Computed values

AlCdAgTe3 (I-42d, No. 122), (106) surface plane by r²SCAN+rVV10 -> surface formation energy 0.46 J m-2
Chevrel-phase Mo3Se4 by r²SCAN+rVV10 -> bulk modulus B 40 GPa
Y3Se2 (Pnma, No. 62), (100) surface plane by r2SCAN meta-GGA -> surface formation energy 0.75 J m-2
chalcopyrite zinc silicon phosphide (I-42d, No. 122), (110) surface plane, atoms: as cut by HSE06, as a correction to r²SCAN+rVV10 -> HSE06-calculated ionization energy (IE) 5.68 eV, HSE06 electron affinity 3.71 eV
Be8PbSi8Sb15 (C2) by DFT (PBEsol) -> magnetization M 0.00 μB/atom
CaPdCu (Pnma) by r2SCAN meta-GGA -> density ρ 6.13 g/cm³, energy above the convex hull of competing phases 67 meV/atom, E_coh per atom 3.78 eV per atom, DOS(EF) 0.33 per eV per atom
HfCa4N4 (P-1, No. 2) by r2SCAN meta-GGA -> E_form -1.35 eV per atom
V2ScO4 (I4_1/amd, No. 141) by r2SCAN meta-GGA (remark: with most of the surface rearranged) -> elongation of the equilibrium crystal shape 1.18, flatness of the Wulff polyhedron 1, area fraction of the dominant facet family in the Wulff shape 50 %, mean specific surface energy of the Wulff polyhedron 1.48 J m-2, formation energy ΔEf for a 5 nm crystallite -2.812 eV per atom, equilibrium morphology sphericity 0.91